{"formula": "AlH2Cl* → AlH2* + Cl* on Mo(110)", "xc": "rev-vdW-DF2", "remark": "this method missed its lab check; no saddle, as the path falls straight to the products; the top lies below the separated reactants or products", "barrier along the proposed path, relative to the adsorbed reactant [eV]": -0.01, "barrier along the proposed path, relative to the gas-phase reactant [eV]": -3.10}
{"formula": "surface reaction SiBrCl3_ads → SiCl3_ads + Br_ads on C54-type TiSi2(131) terminated by both Si and Ti atoms (axis convention a < b < c)", "xc": "RPBE//rev-vdW-DF2", "remark": "no saddle was found on the path; the reactant is unbound in this method, so this means little; the top lies below the separated reactants or products", "barrier along the proposed path, relative to the adsorbed reactant [eV]": -0.01}
{"formula": "the reaction SiHF3* → SiF3* + H* on Ru(0001)", "xc": "RPBE//rev-vdW-DF2", "remark": "it probably has a faster way to split; no saddle was found on the path; the reactant is unbound in this method, so this means little; the top lies below the separated reactants or products", "barrier along the proposed path, relative to the adsorbed reactant [eV]": -0.12}